Simulation summary

Formula; Symmetry; Functional; Result; experimental value
La₃Si₃Sb; P2/m, No. 10; r2SCAN; "D_calc 5.25 g/cm^3; formation energy with respect to competing phases 90 meV per atom; cohesive energy 4.95 eV atom⁻¹; DOS at the Fermi level 0.40 per eV per atom"; -
HfAgSn₂; Pmma, No. 51; r2SCAN; "D_calc 10.19 g/cm^3; formation energy with respect to competing phases 44 meV per atom; cohesive energy 4.09 eV atom⁻¹; DOS at the Fermi level 0.30 per eV per atom"; -
LiFe(SO4)F; P-1; r²SCAN+U; "D_calc 3.32 g/cm^3; formation energy with respect to competing phases 18 meV per atom"; LiFe(SO4)F (triclinic, P-1): density 3.23 g/cm³
In33As28S7; R3; r²SCAN+rVV10; "D_calc 5.30 g/cm^3; formation energy with respect to competing phases 21 meV per atom; cohesive energy 3.27 eV atom⁻¹; DOS at the Fermi level 0.08 per eV per atom"; -